A hydrogen interstitial next to a carbon antisite on the silicon site in 4H-SiC (P63mc, #186) (4H polytype, charge +1, Cs symmetry, local vibrational mode: the 2nd highest of 6) was studied in r2SCAN (remark: may lie within the host's longitudinal optical band), where its harmonic wavenumber equals 1004 1/cm, its harmonic mode frequency ω (96-site supercell, Brillouin zone sampled at one point) equals 1002 1/cm, its harmonic wavenumber with deuterium substituted for the hydrogen atom of the defect equals 998 1/cm and its harmonic LVM frequency (defect carbon as ¹³C instead of ¹²C) equals 989 1/cm. Within r2SCAN-D4//ωB97X-D3(BJ), the gas-phase ion-pair formation e⁻ + SiHCl2 → SiHCl⁺ + Cl⁻ + e⁻ (remark: not checked against measurements) is found to have an Eth (thermochemical, 0 K) of 9.00 eV.